DFT results

* Hf3NbCN2 (I4mm), Si substituting for C, 1 in 5: r2SCAN meta-GGA (remark: doubtful) energy of substitution 4.2 eV
* Pb₄Mg₂Ge₂SeS₇ (Fmm2): PET-OMat-S (machine-learned potential) average volume per atom 24 Å³ per atom